Computed values

* Co3Cu3In2Bi2 (Pmm2): GGA-PBEsol average DOS within approximately ±0.2 eV of the Fermi level 0.497 states/eV per atom, spin polarization near EF -33.85 %, largest on-site spin moment 1.241 μ_B
* HfNbO4 (P-4m2, tetragonal): GGA-PBEsol average DOS within approximately ±0.2 eV of the Fermi level 0.641 states/eV per atom
* CoNiSbI (P3m1, trigonal): DFT-LDA average DOS within approximately ±0.2 eV of the Fermi level 0.779 states/eV per atom, ⟨vF⟩ 2.355 10⁵ m/s, spin polarization near EF -32.68 %, largest on-site spin moment 1.770 μ_B
* NbMo3N4 (C2/m, monoclinic): GGA-PBE average DOS within approximately ±0.2 eV of the Fermi level 0.475 states/eV per atom
* SnBiBr (P3m1, trigonal): r²SCAN (remark: doubtful) average DOS within approximately ±0.2 eV of the Fermi level 0.274 states/eV per atom
* TaW5Mo2 (Pm, monoclinic), (010) biaxial strain, ε = -1%: GGA-PBEsol average DOS within approximately ±0.2 eV of the Fermi level 0.456 states/eV per atom, E_strain 5.055 meV/atom, average in-plane stress (tensile positive) -5.109 GPa
* TiNbO4 (Cmmm), +3.38% shear strain between [001] and [010]: GGA-PBEsol average DOS within approximately ±0.2 eV of the Fermi level 0.569 states/eV per atom, E_strain 3.873 meV/atom, shear stress τ 3.337 GPa
* TiAl2 (I4/mmm, tetragonal): WC average DOS within approximately ±0.2 eV of the Fermi level 0.514 states/eV per atom, ⟨vF⟩ 4.457 10⁵ m/s